formula  system  functional  remark  result
Mo(CO)2(a) → Mo(CO)(a) + CO(a) on nitrogen-precovered molybdenum (321) at 10.8 N nm⁻²  supercell area of 1.11 nm²  r2SCAN+rVV10//rev-vdW-DF2  the same calculation in rev-vdW-DF2 missed its lab check on clean surfaces' barriers; the surface itself rearranges; the layer rearranges into a higher form than its reference, and a lower one may exist; the layer has a lower arrangement that the search missed; the search may have missed a lower arrangement of the layer; only an estimate, as no saddle converged  activation barrier from the adsorbed reactant 0.80 eV
*CH3F → *CH3 + *F on Al3Ta(110) (Al-terminated)  -  rev-vdW-DF2  this method missed its lab check  activation barrier from the adsorbed reactant 0.46 eV; energy of the transition state relative to the gas-phase reactant 0.19 eV